With rev-vdW-DF2, we obtain for MoO2 adsorbed on Mo(321) (remark: this method missed its lab check on binding energies) a harmonic free energy of adsorption at 10 Pa (200 °C) of -6.23 eV, a harmonic free energy of adsorption at 10 Pa (300 °C) of -5.93 eV and a harmonic free energy of adsorption at 10 Pa (400 °C) of -5.64 eV.